Computed values

Task: estimate the rev-vdW-DF2 result for SiF3I/δ-Ni2Si(100) (Ni-terminated, axes b < a < c).
Answer: shortest adsorbate-to-substrate I–Ni bond distance 2.56 angstrom, longest fluorine-silicon bond length in the adsorbate 1.59 angstrom and silicon–iodine bond length in the adsorbate 2.44 angstrom